Simulation summary

* hexagonal GeSb4Te7, tungsten substituting for antimony (W_Sb) (site 2 of 2), site fraction 1/16: PBE0 calculated widest gap in the density of states around EF 0.899 eV, calculated energy separation between the highest filled and lowest empty states 0.899 eV, net spin magnetic moment per cell 3 μB, largest atomic spin magnetic moment 2.116 μB; vs lab value: GeSb4Te7 (amorphous): optical gap 0.5 eV (film, optical transmission)
* (11-20) HfZrB4 surface (P6/mmm), 4.7-Å-thick slab: GGA-PBEsol electronic DOS in a window of about ±0.2 eV centered on the Fermi energy 0.385 states/eV per atom
* Ti4CO3 (Pm-3m): MACE-MPA-0 (machine-learned potential) θD from elastic constants 703.9 K
* Fe5Ni7 (C2/m): WC electronic DOS in a window of about ±0.4 eV centered on the Fermi energy 0.934 states/eV per atom, spin polarization around the Fermi energy -49.05 %, largest atomic spin magnetic moment 2.688 μB